Computed values

When Au substituting for Cu (4-fold site) in α-Cu3V2O8 in P-1 (1 in 6) is calculated with r2SCAN+rVV10 (remark: doubtful: it includes the strain energy of another functional's geometry), the ΔE_sub is 1.87 eV.
We ran r2SCAN+D3(BJ)-ATM on the (110) facet of YRhPdZn in F-43m (4.5 Å thick) and found that its mean density of states in a window of roughly ±0.2 eV centred on E_F is 0.402 states/eV per atom.
We ran r2SCAN meta-GGA on the (010) facet of La3Mn2N5 in Immm (3.7 Å thick) (remark: not the ground state) and found that its surface formation energy is 1.23 J/m^2.
We ran mBEEF on Hg_{In} (next to 1 As and 5 Sb) in In7As3Sb4 in C2/m (1 in every 21 substituted) (remark: doubtful: it includes the strain energy of another functional's geometry) and found that its ΔE_sub is 0.33 eV.
When the (001) facet of FeZn2 in Cmcm (10.5 Å thick) is calculated with PBEsol+DMFT, the largest screened d-shell local moment in the paramagnetic phase is 2.287 μ_B and the instantaneous d-shell moment (maximum over sites) is 2.565 μ_B.
When Ta2ZnBr5Cl in Cm is calculated with r2SCAN+D3(BJ) (remark: doubtful: the average over energy may be far from the value at the Fermi level itself, and can even change the other way), the mean density of states in a window of roughly ±0.4 eV centred on E_F is 0.428 states/eV per atom.
When the (100) surface of YNiO3 in Pnma (5.5 Å film) is calculated with DFT (PBEsol), the magnetization M is 0.20 μ_B/atom.
When a two-dimensional crystal of IrCo3Te8 in C2/m (1L) is calculated with r2SCAN+rVV10, the energy of cleavage is 0.69 J/m^2.